First-principles data

RPBE gives GaSb (space group F-43m, #216) (under equibiaxial tensile strain in the (111) plane, relaxed along the normal) a mean in-plane true stress (at 12% biaxial strain) of 6.36 GPa, a mean in-plane true stress (at 14% biaxial strain) of 6.71 GPa, a mean in-plane true stress (at 16% biaxial strain) of 6.91 GPa, a mean in-plane true stress (at 18% biaxial strain) of 7.00 GPa, a mean in-plane true stress (at 20% biaxial strain) of 7.01 GPa and a mean in-plane true stress (at 22% biaxial strain) of 6.94 GPa.
PBEsol gives AlCo (space group Pm-3m, #221) (under equibiaxial tensile strain in the (100) plane, relaxed along the normal) (remark: past the first instability in r2SCAN) a mean in-plane true stress (at 18% biaxial strain) of 32.2 GPa, a mean in-plane true stress (at 20% biaxial strain) of 32.6 GPa, a mean in-plane true stress (at 22% biaxial strain) of 32.8 GPa, a mean in-plane true stress (at 24% biaxial strain) of 32.8 GPa, a mean in-plane true stress (at 26% biaxial strain) of 32.6 GPa and a mean in-plane true stress (at 28% biaxial strain) of 32.1 GPa.
RPBE gives AlAs (space group F-43m) (in biaxial tension in (100), equal strains in the plane, free along its normal) a mean in-plane true stress (at 12% biaxial strain) of 8.88 GPa, a mean in-plane true stress (at 14% biaxial strain) of 9.83 GPa, a mean in-plane true stress (at 16% biaxial strain) of 10.7 GPa, a mean in-plane true stress (at 18% biaxial strain) of 11.4 GPa, a mean in-plane true stress (at 20% biaxial strain) of 11.8 GPa and a mean in-plane true stress (at 22% biaxial strain) of 11.6 GPa.